Calculated properties

Crystal; Space group; System; Functional; d_min(Ta–O), q = +1 [Å]; Ta dopant offset from the lattice site at q = +1 [Å]; d_min(Ta–O), q = 0 [Å]; Ta dopant offset from the lattice site at q = 0 [Å]; d_min(Ta–O), q = -2 [Å]; Ta dopant offset from the lattice site at q = -2 [Å]
ZrSiO4; I41/amd; Ta on Si's site; hybrid DFT (HSE06); 1.81; 0.00; 1.86; 0.00; 1.89; 0.43